Computed values

According to LAK on r²SCAN geometries, a Zn atom (bonded to 4 O; 3.87 Å from the defect) at interstitial H (charge -1; as H on metal; nearest metals In at 1.7 Å, Zn at 2.7 Å, In at 2.7 Å, Zn at 3.9 Å and Ga at 3.9 Å) in InGaZnO₄ in a low-density amorphous state at 5.53 g/cm³ (remark: such values missed their lab check; a learned potential made the glass; usually not the lowest form at this charge; includes a lasting rearrangement of the glass; the sign means little, as η is near 1) has a ⁶⁷Zn quadrupole coupling C_Q (eQV_zz/h) of -15.6 MHz.